{"compound": "the reaction CH3OH* → CH3O* + H* on Ir(211)", "method": "harmonic transition-state theory on RPBE//rev-vdW-DF2", "lg(k_fwd/s⁻¹) at 200 °C": 8.2, "lg(k_fwd/s⁻¹) at 300 °C": 9.0, "lg(k_fwd/s⁻¹) at 400 °C": 9.5, "log10 of the backward rate constant in site⁻¹ s⁻¹ at 300 °C and unit coverages": 2.6, "common logarithm of the reaction probability per molecule striking the surface from the gas at 300 °C": -5.3}
{"compound": "the reaction Rh(acac)3* → Rh(acac)2* + acac* on Si-terminated MnP-type RhSi(011) (axes b < a < c)", "system": "acac: acetylacetonate", "method": "harmonic transition-state theory on rev-vdW-DF2", "remark": "this method missed its lab check on barriers; the path may rise further; only an estimate, as no saddle converged", "lg(k_fwd/s⁻¹) at 200 °C": 7.5, "lg(k_fwd/s⁻¹) at 300 °C": 8.7, "lg(k_fwd/s⁻¹) at 400 °C": 9.5, "log10 of the backward rate constant in site⁻¹ s⁻¹ at 300 °C and unit coverages": -21.3, "common logarithm of the reaction probability per molecule striking the surface from the gas at 300 °C": 0.0}
{"compound": "reaction Al(acac)(CH3)* → Al(acac)* + CH3* on Al/Rh-terminated RhAl(110)", "system": "acac: acetylacetonate", "method": "harmonic transition-state theory on RPBE//rev-vdW-DF2", "lg(k_fwd/s⁻¹) at 200 °C": 12.8, "lg(k_fwd/s⁻¹) at 300 °C": 13.1, "lg(k_fwd/s⁻¹) at 400 °C": 13.1, "log10 of the backward rate constant in site⁻¹ s⁻¹ at 300 °C and unit coverages": 6.1}
{"compound": "CH3NCH2* + O* -> CH3NCH* + OH* on Mo (111)", "method": "harmonic transition-state theory on optB88-vdW//rev-vdW-DF2", "remark": "the same calculation in rev-vdW-DF2 missed its lab check on barriers", "log10 of the forward rate coefficient in s⁻¹ per surface site at 200 °C, for unit coverages of the reactants": 3.1, "log10 of the forward rate coefficient in s⁻¹ per surface site at 300 °C, for unit coverages of the reactants": 4.8, "log10 of the forward rate coefficient in s⁻¹ per surface site at 400 °C, for unit coverages of the reactants": 6.1, "log10 of the backward rate constant in site⁻¹ s⁻¹ at 300 °C and unit coverages": 8.5}
{"compound": "SiHCl3* → SiCl3* + H* on Co/Si-terminated CoSi(100)", "method": "harmonic transition-state theory on r2SCAN+rVV10//rev-vdW-DF2", "remark": "the same calculation in rev-vdW-DF2 missed its lab check on barriers; a pose with a barely broken bond is lower; it probably has a faster way to split; an earlier saddle may be higher; the slab's lower magnetic state isn't used; further bonds break past the saddle", "lg(k_fwd/s⁻¹) at 200 °C": 13.0, "lg(k_fwd/s⁻¹) at 300 °C": 13.1, "lg(k_fwd/s⁻¹) at 400 °C": 13.1}
{"compound": "the reaction CH3NC* → CH3* + CN* on Mo/N-terminated β-Mo2N(001)", "method": "harmonic transition-state theory on optB88-vdW//rev-vdW-DF2", "remark": "the same calculation in rev-vdW-DF2 missed its lab check on barriers", "lg(k_fwd/s⁻¹) at 200 °C": 0.3, "lg(k_fwd/s⁻¹) at 300 °C": 2.6, "lg(k_fwd/s⁻¹) at 400 °C": 4.1, "log10 of the backward rate constant in site⁻¹ s⁻¹ at 300 °C and unit coverages": -1.0}
{"compound": "the reaction Ta(NH)Br4* → TaBr4* + NH* on N-terminated ε-TaN(10-11)", "method": "harmonic transition-state theory on optB88-vdW//rev-vdW-DF2", "remark": "the same calculation in rev-vdW-DF2 missed its lab check on barriers; the barrier may be too low, as DFT didn't follow the whole path", "lg(k_fwd/s⁻¹) at 200 °C": 1.6, "lg(k_fwd/s⁻¹) at 300 °C": 3.5, "lg(k_fwd/s⁻¹) at 400 °C": 4.8, "log10 of the backward rate constant in site⁻¹ s⁻¹ at 300 °C and unit coverages": -1.3}
{"compound": "fragmentation of adsorbed Al(C2H5)Cl2 into AlCl2 and C2H5 adspecies on Al-terminated RuAl(100)", "method": "harmonic transition-state theory on r2SCAN+rVV10//rev-vdW-DF2", "remark": "the same calculation in rev-vdW-DF2 missed its lab check on barriers", "lg(k_fwd/s⁻¹) at 200 °C": -1.1, "lg(k_fwd/s⁻¹) at 300 °C": 1.3, "lg(k_fwd/s⁻¹) at 400 °C": 2.9, "log10 of the backward rate constant in site⁻¹ s⁻¹ at 300 °C and unit coverages": 7.6, "common logarithm of the reaction probability per molecule striking the surface from the gas at 300 °C": 0.0}
{"compound": "reaction Ru(Me-amd)2(CO)2* + H* → Ru(Me-amd)(CO)2* + HMe-amd* on Ru(10-15)", "system": "HMe-amd: N,N'-dimethylacetamidine, Me-amd: N,N'-dimethylacetamidinate", "method": "harmonic transition-state theory on r2SCAN+rVV10//rev-vdW-DF2", "remark": "the same calculation in rev-vdW-DF2 missed its lab check on barriers; a lower path, on which other bonds change too, may exist; only an estimate, as no saddle converged; further bonds break past the saddle", "log10 of the forward rate coefficient in s⁻¹ per surface site at 200 °C, for unit coverages of the reactants": 0.6, "log10 of the forward rate coefficient in s⁻¹ per surface site at 300 °C, for unit coverages of the reactants": 3.0, "log10 of the forward rate coefficient in s⁻¹ per surface site at 400 °C, for unit coverages of the reactants": 4.7, "log10 of the backward rate constant in site⁻¹ s⁻¹ at 300 °C and unit coverages": -7.5}
{"compound": "reaction Rh(EtCp)* → Rh(cyclo[C(CHCH3)CHCHCHCH])* + H* on Rh(211)", "method": "harmonic transition-state theory on optB88-vdW//rev-vdW-DF2", "remark": "the same calculation in rev-vdW-DF2 missed its lab check on barriers", "lg(k_fwd/s⁻¹) at 200 °C": 7.4, "lg(k_fwd/s⁻¹) at 300 °C": 8.3, "lg(k_fwd/s⁻¹) at 400 °C": 9.1, "log10 of the backward rate constant in site⁻¹ s⁻¹ at 300 °C and unit coverages": 5.2}
{"compound": "*SiCl2SiCl3 → *SiCl3 + *SiCl2 on the Si-terminated (111) facet of C54-TiSi2", "method": "harmonic transition-state theory on rev-vdW-DF2", "remark": "this method missed its lab check on barriers", "lg(k_fwd/s⁻¹) at 200 °C": 7.1, "lg(k_fwd/s⁻¹) at 300 °C": 8.1, "lg(k_fwd/s⁻¹) at 400 °C": 8.8, "log10 of the backward rate constant in site⁻¹ s⁻¹ at 300 °C and unit coverages": 5.4}
{"compound": "Al(CH3)3Cl(ads) → Al(CH3)3(ads) + Cl(ads) on Al-terminated θ-phase CuAl2(001)", "method": "harmonic transition-state theory on RPBE//rev-vdW-DF2", "remark": "no saddle, as the path falls straight to the products", "lg(k_fwd/s⁻¹) at 200 °C": 4.6, "lg(k_fwd/s⁻¹) at 300 °C": 5.6, "lg(k_fwd/s⁻¹) at 400 °C": 6.4, "log10 of the backward rate constant in site⁻¹ s⁻¹ at 300 °C and unit coverages": 4.7}